crystal, system, method, remark, result
amorphous ternary oxide containing indium and zinc in a mole ratio of 2 to 1, "O atom (neighbours In at 2.12 Å (which has 5 O), In at 2.13 Å (5 O), In at 2.18 Å (5 O)), defect-free, quenched sample 5, 1 eV broadening, energy scale calibrated to ZnO's measured peak", r2SCAN with a full core hole, not checked against measurements; a learned potential made the glass, oxygen K-edge photoabsorption cross section at peak 1 of 2 1.09 Mb; O K-edge absorption cross section at the 2nd of 2 peaks 0.91 Mb
"F/NH-terminated β-Si₃N₄(0001) (6.0 F/nm², 6.0 NH/nm²)", "etch step (*N)2(*NH)SiF + HF(g) + HF(g) → (*N)(*NH)SiF2 + *NH + HF(g) (HF breaking the Si-N back bond (to *N), with a second HF as the proton's relay), 1.50 nm² cell", HSE06-D3(BJ)//r2SCAN+rVV10 with a ωB97M-V cluster correction, r2SCAN+rVV10 missed its lab check on barriers; the saddle may be that of another motion, "E(TS) − E(adsorbed reactants) 0.99 eV; TS energy relative to isolated reactants 0.38 eV; largest forward energy span between any two states of the reaction profile, including desorption 0.99 eV"